Calculated properties

Calculations on a (301)-oriented surface of Cs2CuAsSe4 (#82) with r2SCAN yield a surface energy of 0.2 J/m².
Calculations on a (111)-oriented surface of Rh4Zn2SnGe (#123) with r2SCAN+rVV10 yield a surface energy of 1.9 J/m².
With r2SCAN, we obtain for the (010) surface of Be11CrSe12 (Fdd2) a surface energy of 0.1 J/m².
Calculations on a (100)-oriented surface of InGa2S4 (#44) with r2SCAN+rVV10 yield a surface energy of 0.5 J/m².
With r2SCAN, we obtain for a (0001)-oriented surface of CsCrGeSeS3 (#148) a surface energy of 0.1 J/m².
With r2SCAN, we obtain for a (11-20)-oriented surface of CoNiSi2 (#146) (spin-paired calculation) a surface energy of 1.5 J/m².
Calculations on a (001)-oriented surface of Ba6Al2Te3O18 (#71) with r2SCAN yield a surface energy of 0.9 J/m².
Calculations on a (100)-oriented surface of TlPb7 (#225) with r2SCAN yield a surface energy of 0.3 J/m².
Calculations on a (001)-oriented surface of RbAg7Al7MoF32 (#1) with r2SCAN yield a surface energy of 0.4 J/m².
Calculations on the (3-2-12) surface of Ti6TaRu7 (R-3) with r2SCAN yield a surface energy of 2.7 J/m².
With r2SCAN, we obtain for a (112)-oriented surface of ZrGaAl2 (#123) a surface energy of 1.2 J/m².
Calculations on a (110)-oriented surface of SrCaLaCu2ZnSi3 (#40) with r2SCAN yield a surface energy of 1.0 J/m².
Calculations on a (130)-oriented surface of BiMg2VO6 (#63) with r2SCAN (remark: may be polar) yield a surface energy of 1.5 J/m².
Calculations on a (01-11)-oriented surface of Al2Cr4O9 (#150) with r2SCAN (remark: may be polar) yield a surface energy of 2.1 J/m².
Calculations on a (10-10)-oriented surface of Ca3CrN3 (#176) (spin-paired calculation) with r2SCAN yield a surface energy of 1.0 J/m².
With r2SCAN+rVV10, we obtain for a (10-10)-oriented surface of ArHgXe34 (#187) a surface energy of 0.1 J/m².
With r2SCAN, we obtain for a (0001)-oriented surface of KRh3O6 (#187) a surface energy of 0.2 J/m².
Calculations on a (100)-oriented surface of orthorhombic yttrium molybdate (#60) with r2SCAN yield a surface energy of 0.4 J/m².
Calculations on the (101) surface of Sc2GeO5 (Pnma) with r2SCAN yield a surface energy of 0.9 J/m².
Calculations on a (151)-oriented surface of HfNiB2 (#63) (spin-paired calculation) with r2SCAN yield a surface energy of 2.9 J/m².
With r2SCAN, we obtain for a (10-11)-oriented surface of Ag3BiCl6 (#148) a surface energy of 0.2 J/m².
With r2SCAN+rVV10, we obtain for the (01-1) surface of Cs4ZnSe3 (P-1) a surface energy of 0.2 J/m².
Calculations on the (100) surface of Zn8Be8Ge15OsN32 (P-4) with r2SCAN (remark: may be polar) yield a surface energy of 2.1 J/m².
Calculations on a (001)-oriented surface of Cs2Ge2SiO7 (#5) with r2SCAN+rVV10 yield a surface energy of 0.3 J/m².